Computed values

## Y4GeSi3 (Pmm2)
r2SCAN results
number of 4d electrons per yttrium atom in filled states: 2.2
DOS-weighted average of E − E_F over occupied Y 4d states: -2.13 eV
number of 4s electrons per germanium atom in filled states: 1.3
DOS-weighted average of E − E_F over occupied Ge 4s states: -9.02 eV
number of 4p electrons per germanium atom in filled states: 3.0
DOS-weighted average of E − E_F over occupied Ge 4p states: -3.01 eV

## Sr3Cu4As4 (P-3m1)
r2SCAN results
number of 3d electrons per copper atom in filled states: 9.7
DOS-weighted average of E − E_F over occupied Cu 3d states: -2.93 eV
number of 4s electrons per arsenic atom in filled states: 1.7
DOS-weighted average of E − E_F over occupied As 4s states: -10.91 eV
number of 4p electrons per arsenic atom in filled states: 4.5
DOS-weighted average of E − E_F over occupied As 4p states: -2.74 eV

## C4H6CoO6 (P21/c)
r2SCAN+U+rVV10 results
number of 2p electrons per oxygen atom in filled states: 4.7
centre of gravity of the occupied O 2p states with respect to the top of the valence band: -4.05 eV

## KGeTaS5 (P-1)
r2SCAN results
number of 3p electrons per sulfur atom in filled states: 4.6
centre of gravity of the occupied S 3p states with respect to the top of the valence band: -2.04 eV

## Ni2GaSe3 (Cc)
r2SCAN results
number of 3d electrons per nickel atom in filled states: 8.7
DOS-weighted average of E − E_F over occupied Ni 3d states: -2.27 eV
number of 4s electrons per gallium atom in filled states: 1.1
DOS-weighted average of E − E_F over occupied Ga 4s states: -7.95 eV
number of 4p electrons per gallium atom in filled states: 1.7
number of 4p electrons per selenium atom in filled states: 4.6

## Ba3Pd2Sn4 (C2/m)
r2SCAN results
number of 5p electrons per barium atom in filled states: 6.0
DOS-weighted average of E − E_F over occupied Ba 5p states: -13.75 eV
number of 4d electrons per palladium atom in filled states: 9.5
DOS-weighted average of E − E_F over occupied Pd 4d states: -2.72 eV
number of 5s electrons per tin atom in filled states: 1.6
DOS-weighted average of E − E_F over occupied Sn 5s states: -7.14 eV

## C12H10CuN4O11 (P-1)
r2SCAN+rVV10 results
number of 2p electrons per nitrogen atom in filled states: 2.6
centre of gravity of the occupied N 2p states with respect to the top of the valence band: -6.28 eV
number of 1s electrons per hydrogen atom in filled states: 0.5
centre of gravity of the occupied H 1s states with respect to the top of the valence band: -6.59 eV

## IrAs3 (Im-3)
r2SCAN results
number of 5d electrons per iridium atom in filled states: 7.8
centre of gravity of the occupied Ir 5d states with respect to the top of the valence band: -3.98 eV
number of 4s electrons per arsenic atom in filled states: 1.7
centre of gravity of the occupied As 4s states with respect to the top of the valence band: -12.01 eV
number of 4p electrons per arsenic atom in filled states: 3.3
centre of gravity of the occupied As 4p states with respect to the top of the valence band: -4.53 eV

## Ba2Sc2O5 (Ima2)
r2SCAN results
number of 5p electrons per barium atom in filled states: 5.9
centre of gravity of the occupied Ba 5p states with respect to the top of the valence band: -10.50 eV
number of 3d electrons per scandium atom in filled states: 1.3
centre of gravity of the occupied Sc 3d states with respect to the top of the valence band: -2.09 eV
number of 2p electrons per oxygen atom in filled states: 5.2
centre of gravity of the occupied O 2p states with respect to the top of the valence band: -1.60 eV

## K2MoBr4Cl2 (C2/m)
r2SCAN+U+rVV10 results
number of 3p electrons per chlorine atom in filled states: 5.4
centre of gravity of the occupied Cl 3p states with respect to the top of the valence band: -2.32 eV

## LaYRu2Si2 (P4mm)
r2SCAN results
number of 5d electrons per lanthanum atom in filled states: 2.3
DOS-weighted average of E − E_F over occupied La 5d states: -1.98 eV
number of 4f electrons per lanthanum atom in filled states: 0.2
DOS-weighted average of E − E_F over occupied La 4f states: -1.63 eV
number of 4d electrons per yttrium atom in filled states: 1.9
DOS-weighted average of E − E_F over occupied Y 4d states: -2.26 eV

## Ti5GaSn2 (I4/mcm)
r2SCAN results
number of 5s electrons per tin atom in filled states: 1.4
DOS-weighted average of E − E_F over occupied Sn 5s states: -8.09 eV
number of 5p electrons per tin atom in filled states: 3.2
DOS-weighted average of E − E_F over occupied Sn 5p states: -2.87 eV